First-principles data

Formula & System & Theory & Remark & Shortest pseudocubic lattice parameter [Å] & Intermediate pseudocubic lattice parameter [Å] & Longest pseudocubic axis [Å] \\
\hline
HfO2 + 12.5 at.% Ti (cation basis), orthorhombic Pbca, antipolar & Hf28Ti4O64 SQS supercell, one configuration, matched to the polar phase's (111) plane at +2% biaxial strain, own lowest-energy orientation & r2SCAN & not checked against measurements & 5.017 & 5.073 & 5.255 \\
monoclinic (P21/c) ZrO2 with Ga on 9.38% of the cation sites and V on 9.38% of the cation sites & stress-free, one quasi-random Zr26Ga3V3O64 cell & PBEsol & not checked against measurements & 5.091 & 5.104 & 5.343 \\
monoclinic (P21/c) Hf0.5Zr0.5O2 with Al on 9.38% of the cation sites and V on 9.38% of the cation sites & stress-free, one quasi-random Hf13Zr13Al3V3O64 cell & HSE06 & not checked against measurements & 5.067 & 5.087 & 5.352 \\
La-substituted polar orthorhombic HfO2 with La on 6.25% of cation sites and 1.56% of the O sites vacant to compensate it & Hf30La2O63 SQS supercell, one configuration, matched to the polar phase's (001) plane at -1% biaxial strain, own lowest-energy orientation & PBEsol & not checked against measurements & 4.993 & 5.123 & 5.206 \\
polar orthorhombic (Pca21) Hf0.5Zr0.5O2 with Sr on 3.12% of the cation sites and compensating vacancies on 1.56% of the O sites & clamped to the polar phase's (001) plane at -3% biaxial strain, in its own lowest orientation, one quasi-random Zr16Hf15SrO63 cell & r2SCAN & not checked against measurements & 4.905 & 5.119 & 5.335 \\
Mg-substituted polar orthorhombic Hf0.5Zr0.5O2 with Mg on 6.25% of cation sites and 3.12% of the O sites vacant to compensate it & Hf15Zr15Mg2O62 SQS supercell, one configuration, matched to the polar phase's (111) plane at +2% biaxial strain, own lowest-energy orientation & LDA & not checked against measurements & 5.044 & 5.074 & 5.168 \\
monoclinic (P21/c) HfO2 with Si on 6.25% of the cation sites and Sn on 6.25% of the cation sites & stress-free, one quasi-random Hf28Si2Sn2O64 cell & HSE06 & not checked against measurements & 5.094 & 5.099 & 5.353 \\
tetragonal (P42/nmc) HfO2 with La on 3.12% of the cation sites, Y on 3.12% of the cation sites and compensating vacancies on 1.56% of the O sites & stress-free, one quasi-random Hf30LaYO63 cell & r2SCAN+rVV10 & not checked against measurements; the tetragonal cell is distorted, and is tetragonal only on average & 5.090 & 5.092 & 5.168 \\